At the PET-MAD-S 1.6 (machine-learned potential) level, NbRu2Pt in P4/mmm shows an elastic constant C44 of 190.2 GPa, a VRH Poisson's ratio of 0.255, a vL (polycrystal) of 5.691 km s⁻¹, a transverse acoustic velocity vT in polycrystalline form of 3.265 km s⁻¹ and a θD from elastic constants of 440.2 K. According to optB88-vdW, Na2LiSb in F-43m, no. 216 has an elastic constant C44 of 20.35 GPa, a VRH Poisson's ratio of 0.278, a vL (polycrystal) of 3.739 km s⁻¹, a transverse acoustic velocity vT in polycrystalline form of 2.074 km s⁻¹ and a θD from elastic constants of 241.8 K. According to PET-OMAD-S (machine-learned potential), RbAuI2 in P6_3/mmc, no. 194 has an elastic constant C44 of 3.78 GPa and a VRH Poisson's ratio of 0.383. According to PET-OMAD-S (machine-learned potential), In3AlP3Sb in R3m, no. 160 has an elastic constant C44 of 24.31 GPa, a VRH Poisson's ratio of 0.302, a HV (empirical estimate) of 4.176 GPa, a vL (polycrystal) of 4.572 km s⁻¹, a transverse acoustic velocity vT in polycrystalline form of 2.435 km s⁻¹ and a θD from elastic constants of 273.1 K. At the MACE-MPA-0 (machine-learned potential) level, NiAlCu2 in I-4m2, no. 119 shows an elastic constant C44 of 106.9 GPa, a VRH Poisson's ratio of 0.323, a vL (polycrystal) of 5.504 km s⁻¹, a transverse acoustic velocity vT in polycrystalline form of 2.812 km s⁻¹ and a θD from elastic constants of 409.9 K. At the SevenNet-l3i5 (machine-learned potential) level, IrPtNi2Si2 in P4mm, no. 99 shows an elastic constant C44 of 39.16 GPa, a VRH Poisson's ratio of 0.402, a vL (polycrystal) of 5.283 km s⁻¹, a transverse acoustic velocity vT in polycrystalline form of 2.142 km s⁻¹ and a θD from elastic constants of 308.8 K. At the MACE-MPA-0 (machine-learned potential) level, Ti2Mo2GeSi in P4mm, no. 99 (remark: doubtful: the cell is unstable against strain in DFT) shows an elastic constant C44 of 88.56 GPa and a VRH Poisson's ratio of 0.388. According to PET-OMAD-S (machine-learned potential), BaAl2PtSi in I4mm, no. 107 has an elastic constant C44 of 48.30 GPa, a VRH Poisson's ratio of 0.283, a vL (polycrystal) of 4.427 km s⁻¹, a transverse acoustic velocity vT in polycrystalline form of 2.437 km s⁻¹ and a θD from elastic constants of 294.8 K. According to GGA-PBEsol, CaInLaGa in F-43m has an elastic constant C44 of 40.57 GPa, an unscreened plasma energy averaged over polarisation directions of 4.603 eV, a direction-averaged ρλ of 13.03 10⁻¹⁶ Ω m², a VRH Poisson's ratio of 0.269, a vL (polycrystal) of 3.842 km s⁻¹ and a transverse acoustic velocity vT in polycrystalline form of 2.160 km s⁻¹. At the PET-MAD-S 1.6 (machine-learned potential) level, TiSiC2 in P3m1 shows an elastic constant C44 of 94.82 GPa, a VRH Poisson's ratio of 0.280, a vL (polycrystal) of 9.452 km s⁻¹, a transverse acoustic velocity vT in polycrystalline form of 5.227 km s⁻¹ and a θD from elastic constants of 763.5 K. According to HSE, SrLaAgSn in F-43m has an elastic constant C44 of 27.30 GPa, a VRH Poisson's ratio of 0.265, a vL (polycrystal) of 3.538 km s⁻¹, a transverse acoustic velocity vT in polycrystalline form of 2.001 km s⁻¹ and a θD from elastic constants of 212.1 K. According to SevenNet-0 (machine-learned potential), BaLaAu2Sn2 in P-3m1 has an elastic constant C44 of 14.52 GPa, a VRH Poisson's ratio of 0.342, a vL (polycrystal) of 2.808 km s⁻¹, a transverse acoustic velocity vT in polycrystalline form of 1.376 km s⁻¹ and a θD from elastic constants of 149.0 K. According to PET-MAD-S 1.6 (machine-learned potential), LuAlCO in P6_3mc, no. 186 has an elastic constant C44 of 117.5 GPa, a VRH Poisson's ratio of 0.220, a vL (polycrystal) of 6.421 km s⁻¹, a transverse acoustic velocity vT in polycrystalline form of 3.849 km s⁻¹ and a θD from elastic constants of 544.4 K. At the PET-OMAD-S (machine-learned potential) level, Au3InSnBi in R3, no. 146 shows an elastic constant C44 of 9.57 GPa, a VRH Poisson's ratio of 0.445, a vL (polycrystal) of 2.764 km s⁻¹, a transverse acoustic velocity vT in polycrystalline form of 0.872 km s⁻¹ and a θD from elastic constants of 104.7 K. According to GGA-PBEsol, Hg3SSe2 in P31m, no. 157 has an elastic constant C44 of 12.08 GPa, a VRH Poisson's ratio of 0.377, a vL (polycrystal) of 3.031 km s⁻¹, a transverse acoustic velocity vT in polycrystalline form of 1.347 km s⁻¹ and a θD from elastic constants of 149.6 K. According to PET-OMat-S (machine-learned potential), HfFeGa5 in P4/mmm, no. 123 has an elastic constant C44 of 59.73 GPa, a VRH Poisson's ratio of 0.282, a vL (polycrystal) of 4.631 km s⁻¹, a transverse acoustic velocity vT in polycrystalline form of 2.553 km s⁻¹ and a θD from elastic constants of 334.6 K. At the PET-OMat-S (machine-learned potential) level, W3IrPt2 in P4/mmm, no. 123 shows an elastic constant C44 of 185.8 GPa, a VRH Poisson's ratio of 0.278, a vL (polycrystal) of 4.935 km s⁻¹, a transverse acoustic velocity vT in polycrystalline form of 2.737 km s⁻¹ and a θD from elastic constants of 364.4 K. According to PET-MAD-S 1.6 (machine-learned potential), Cs3TlF4 in R3m, no. 160 has an elastic constant C44 of 10.60 GPa, a VRH Poisson's ratio of 0.319, a vL (polycrystal) of 2.514 km s⁻¹, a transverse acoustic velocity vT in polycrystalline form of 1.295 km s⁻¹ and a θD from elastic constants of 145.1 K. According to PET-MAD-S 1.6 (machine-learned potential), AuCuIn2O4 in P-6m2, no. 187 has an elastic constant C44 of 14.29 GPa, a VRH Poisson's ratio of 0.385, a vL (polycrystal) of 4.680 km s⁻¹, a transverse acoustic velocity vT in polycrystalline form of 2.025 km s⁻¹ and a θD from elastic constants of 281.1 K. At the PET-OMat-S+D3(BJ) (machine-learned potential) level, InAl6N7 in R3m shows an elastic constant C44 of 99.96 GPa, a VRH Poisson's ratio of 0.246, a HV (empirical estimate) of 17.09 GPa, a vL (polycrystal) of 9.173 km s⁻¹, a transverse acoustic velocity vT in polycrystalline form of 5.322 km s⁻¹ and a θD from elastic constants of 787.7 K. According to DFT-LDA, chalcopyrite ZnGeSb2 in I-42d has an elastic constant C44 of 39.10 GPa, a VRH Poisson's ratio of 0.265, a vL (polycrystal) of 4.083 km s⁻¹, a transverse acoustic velocity vT in polycrystalline form of 2.310 km s⁻¹ and a θD from elastic constants of 254.0 K. According to MACE-MPA-0 (machine-learned potential), LaInN in P4/nmm, no. 129 has an elastic constant C44 of 3.93 GPa, a VRH Poisson's ratio of 0.377, a vL (polycrystal) of 3.118 km s⁻¹, a transverse acoustic velocity vT in polycrystalline form of 1.387 km s⁻¹ and a θD from elastic constants of 150.0 K. At the PET-MAD-S 1.6 (machine-learned potential) level, SrCu2Te2 in I4/mmm (remark: doubtful: the cell is unstable against strain in DFT) shows an elastic constant C44 of 1.58 GPa and a VRH Poisson's ratio of 0.406. At the PET-OMAD-S (machine-learned potential) level, rhombohedral lead(II) zirconate in R3c, no. 161 shows an elastic constant C44 of 49.96 GPa, a highest zone-center phonon frequency of the computed cell of 752.2 cm^-1, a VRH Poisson's ratio of 0.292, a vL (polycrystal) of 4.742 km s⁻¹, a transverse acoustic velocity vT in polycrystalline form of 2.572 km s⁻¹ and a θD from elastic constants of 352.9 K. At the SevenNet-0 (machine-learned potential) level, Gd2Ru3Pt in R-3m, no. 166 shows an elastic constant C44 of 19.55 GPa, a VRH Poisson's ratio of 0.448, a vL (polycrystal) of 4.011 km s⁻¹, a transverse acoustic velocity vT in polycrystalline form of 1.235 km s⁻¹ and a θD from elastic constants of 158.5 K. At the MACE-MPA-0 (machine-learned potential) level, Mg2CdZn3O6 in P3m1 shows an elastic constant C44 of 56.10 GPa, a VRH Poisson's ratio of 0.319, a vL (polycrystal) of 6.399 km s⁻¹, a transverse acoustic velocity vT in polycrystalline form of 3.298 km s⁻¹ and a θD from elastic constants of 501.6 K. According to GGA-PBEsol, GaAl5Sb3As3 in P3m1 has an elastic constant C44 of 25.85 GPa, a VRH Poisson's ratio of 0.278, a HV (empirical estimate) of 4.699 GPa, a vL (polycrystal) of 4.882 km s⁻¹, a transverse acoustic velocity vT in polycrystalline form of 2.708 km s⁻¹ and a θD from elastic constants of 303.5 K. According to GGA-PBEsol, InAl4As4Bi in R3m has an elastic constant C44 of 27.23 GPa, a VRH Poisson's ratio of 0.283, a vL (polycrystal) of 4.600 km s⁻¹, a transverse acoustic velocity vT in polycrystalline form of 2.530 km s⁻¹ and a θD from elastic constants of 285.0 K. At the GGA-PBEsol level, LiAg3TiSe4 in P-43m, no. 215 shows an elastic constant C44 of 10.13 GPa, a VRH Poisson's ratio of 0.336, a vL (polycrystal) of 3.160 km s⁻¹, a transverse acoustic velocity vT in polycrystalline form of 1.569 km s⁻¹ and a θD from elastic constants of 180.7 K. According to MACE-MPA-0 (machine-learned potential), Cu2GaTlS4 in I-42m has an elastic constant C44 of 32.54 GPa, a VRH Poisson's ratio of 0.330, a vL (polycrystal) of 4.210 km s⁻¹, a transverse acoustic velocity vT in polycrystalline form of 2.120 km s⁻¹ and a θD from elastic constants of 256.8 K. At the SevenNet-0+D3(BJ) (machine-learned potential) level, LiAl2NbO6 in R3, no. 146 shows an elastic constant C44 of 70.13 GPa, a VRH Poisson's ratio of 0.289, a vL (polycrystal) of 7.517 km s⁻¹, a transverse acoustic velocity vT in polycrystalline form of 4.096 km s⁻¹ and a θD from elastic constants of 641.9 K. According to PET-OMat-S (machine-learned potential), InAl4P2N3 in R3m, no. 160 has an elastic constant C44 of 47.33 GPa, a VRH Poisson's ratio of 0.289, a HV (empirical estimate) of 8.221 GPa, a vL (polycrystal) of 7.204 km s⁻¹, a transverse acoustic velocity vT in polycrystalline form of 3.922 km s⁻¹ and a θD from elastic constants of 524.4 K.